Computed values

At the ωB97X-D3(BJ) level, the transition state of the gas-phase protolysis Ga(CH3)3 + CH3C(O)OH → Ga(CH3C(O)O)(CH3)2 + CH4 (singlet path) shows a distance between the Ga and C atoms of the bond being broken of 2.17 angstrom, a Mayer bond order of the breaking Ga–C bond of 0.59, a distance between the H and O atoms of the bond being broken of 1.22 angstrom, a Mayer bond order of the breaking H–O bond of 0.47, a length of the forming Ga–O bond of 2.00 angstrom and a MBO of the forming Ga–O bond of 0.51.